First-principles data

Q: What does r2SCAN+rVV10 on rescaled r2SCAN geometries give for a H interstitial defect (Hᵢ) in titanium (P6₃/mmc) (most stable site, H taken from H2 gas)?
A: The E_sol (no ZPE) is -0.56 eV and the impurity solution energy after r2SCAN zero-point correction is -0.52 eV.

Task: estimate the PBEsol on rescaled r2SCAN geometries result for P trapped at a vacancy of Al in Al3Sc (Pm-3m) (P next to 4 Sc and 8 Al, including the vacancy's formation, P taken from P2 gas, removed Al referred to the pure element) (remark: not checked against measurements).
Answer: E_sol (no ZPE) -0.95 eV and impurity solution energy after r2SCAN zero-point correction -0.94 eV

Q: What does r2SCAN+rVV10 give for one Kr atom in fluorosilicate glass (SiOF) with 7% F (modelled as Si36F8O68) (at one cell's lowest site, centred 3.3 Å from the nearest atom of the undisturbed glass, closest contact Kr to F 3.32 Å) (remark: not checked against measurements; the glass is a bond-switching model)?
A: The incorporation energy E_inc (free-gas reference, negative means bound) is -0.31 eV and the zero-point correction to the dissolution energy is 0.01 eV.

Task: estimate the HSE06 on r2SCAN geometries result for ruthenium interstitial in hydrogenated SiCN glass, 39 at.% hydrogen (charge -1, Fermi level at mid-gap, mean over cells' lowest sites) (remark: not checked against measurements; the glass is a bond-switching model).
Answer: insertion energy relative to an isolated Ru atom -2.58 eV

Q: What does rev-vdW-DF2 on r2SCAN+rVV10 geometries give for one Cl2 molecule in OSG (SiCOH) with a Si-CH₂-Si to Si-O-Si ratio of 1:3 (Si₃₂C₁₆O₄₈H₃₂ cell) (at one cell's lowest site, centred 2.44 Å from the nearest atom of the undisturbed glass, closest contact Cl to H 2.62 Å) (remark: not checked against measurements; the glass is a bond-switching model; for the intact gas, which may also react with the glass)?
A: The incorporation energy E_inc (free-gas reference, negative means bound) is -0.47 eV.

Q: What does r²SCAN give for a Li interstitial defect (Liᵢ) in tungsten mononitride (Pm3̄m) (remark: not checked against measurements)?
A: The E_sol(Li) vs. bulk Li is -1.85 eV.

Task: estimate the PBEsol on rescaled r2SCAN geometries result for interstitial S in Pd (Fm-3m) (most stable site, S next to 6 Pd, S taken from H2S with release of H2) (remark: not checked against measurements; run without spin, though r2SCAN would give the crystal moments).
Answer: E_sol (no ZPE) 0.40 eV and impurity solution energy after r2SCAN zero-point correction 0.34 eV

Q: What does r2SCAN+rVV10 on r2SCAN geometries give for borosilicate glass with 4 B per 15 Si and one extra Mo atom (charge +1, Fermi level at mid-gap, mean over cells' lowest sites) (remark: not checked against measurements; the glass is a bond-switching model)?
A: The insertion energy relative to bulk Mo is 4.27 eV and the insertion energy relative to an isolated Mo atom is -1.72 eV.

Q: What does DD-PBE0 on r2SCAN geometries give for Al interstitial in a-WO₃ (charge +3, Fermi level at mid-gap, mean over cells' lowest sites) (remark: not checked against measurements; a learned potential made the glass)?
A: The insertion energy relative to an isolated Al atom is -12.87 eV.

Q: What does PBEsol on r2SCAN geometries give for Ru interstitial in a-In₂O₃ (charge 0, mean over cells' lowest sites) (remark: not checked against measurements; a learned potential made the glass; charge or spin leaves the guest in some cells)?
A: The insertion energy relative to bulk Ru is 0.26 eV and the insertion energy relative to an isolated Ru atom is -7.50 eV.

Q: What does RPBE on rescaled r2SCAN geometries give for the V_C–B complex in Ti₂AlC (P6₃/mmc) (B next to 6 Ti, including the vacancy's formation, B taken from B2H6 with release of H2, removed C referred to the pure element) (remark: not checked against measurements)?
A: The E_sol (no ZPE) is 1.57 eV and the impurity solution energy after r2SCAN zero-point correction is 1.26 eV.

Q: What does RPBE on r2SCAN geometries give for Mo on Cu's site in CuAl2 (I4/mcm) (remark: not checked against measurements)?
A: The solution energy of Mo relative to bulk Mo and bulk Cu is 1.11 eV.

Q: What does HSE06 on r2SCAN geometries give for Ga interstitial in a-SiO₂ (charge +1, Fermi level at mid-gap, mean over cells' lowest sites) (remark: not checked against measurements; a learned potential made the glass)?
A: The insertion energy relative to an isolated Ga atom is -1.94 eV.

Q: What does HSE06 on r2SCAN geometries give for an extra Ru atom in amorphous sp²-bonded BN (charge +1, Fermi level at mid-gap, mean over cells' lowest sites) (remark: not checked against measurements; the glass is a bond-switching model; the glass settled further in some cells; this method may prefer other sites)?
A: The insertion energy relative to an isolated Ru atom is -3.34 eV.

Q: What does RPBE on r2SCAN geometries give for a Mo interstitial defect (Moᵢ) in tungsten carbide (P6̄m2) (remark: not checked against measurements)?
A: The E_sol(Mo) vs. bulk Mo is 10.89 eV.

Q: What does r²SCAN give for a surplus Ru atom in BPSG with three B and two P atoms per 14 Si atoms (charge 0, mean over cells' lowest sites) (remark: not checked against measurements; the glass is a bond-switching model)?
A: The insertion energy relative to bulk Ru is 4.15 eV and the insertion energy relative to an isolated Ru atom is -2.12 eV.

Q: What does PBEsol on r2SCAN geometries give for Al interstitial in a-WN (relaxed from the largest voids, mean over sites) (remark: not checked against measurements; a learned potential made the glass)?
A: The insertion energy relative to bulk Al is -0.93 eV.

Q: What does r²SCAN give for an added Ga atom in a-Si:H (H content 10 at.%) (charge +1, Fermi level at mid-gap, mean over cells' lowest sites) (remark: not checked against measurements; a learned potential made the glass)?
A: The insertion energy relative to bulk Ga is 0.05 eV and the insertion energy relative to an isolated Ga atom is -2.79 eV.

Task: estimate the rev-vdW-DF2 on r2SCAN+rVV10 geometries result for one H2 molecule in Si₃N₄ in non-crystalline form (at one cell's lowest site, centred 2.68 Å from the nearest atom of the undisturbed glass, closest contact H to N 2.50 Å) (remark: not checked against measurements; a learned potential made the glass; for the intact gas, which may also react with the glass).
Answer: incorporation energy E_inc (free-gas reference, negative means bound) 0.04 eV

Q: What does RPBE on rescaled r2SCAN geometries give for the V_Au–Cl complex in purple plague (Fm3̄m) (Cl next to 8 Al, including the vacancy's formation, Cl taken from HCl with release of H2, removed Au referred to the pure element) (remark: not checked against measurements)?
A: The E_sol (no ZPE) is 3.72 eV.

Q: What does PBEsol on rescaled r2SCAN geometries give for interstitial F in ZrN (Fm-3m) (most stable site, F next to 4 Zr and 4 N, F taken from HF with release of H2) (remark: not checked against measurements)?
A: The E_sol (no ZPE) is 3.07 eV and the impurity solution energy after r2SCAN zero-point correction is 3.06 eV.

Q: What does RPBE on r2SCAN geometries give for Al interstitial in a-WSi₂ (relaxed from the largest voids, mean over sites) (remark: not checked against measurements; a learned potential made the glass)?
A: The insertion energy relative to bulk Al is -0.15 eV.

Task: estimate the PBEsol on r2SCAN geometries result for an Al substitutional on N (Al_N) in titanium nitride (Fm3̄m) (rich limits set by the pure elements or spontaneous vacancies, ignoring other compounds) (remark: not checked against measurements).
Answer: dissolution energy of Al from bulk Al (Ti-rich) 6.04 eV and dissolution energy of Al from bulk Al (N-rich) 8.58 eV

Task: estimate the HSE06 on r2SCAN geometries result for an interstitial Bi in organosilicate glass (SiCOH) with a methyl-to-Si ratio of 1 (charge 0, mean over cells' lowest sites) (remark: not checked against measurements; the glass is a bond-switching model).
Answer: insertion energy relative to an isolated Bi atom 0.25 eV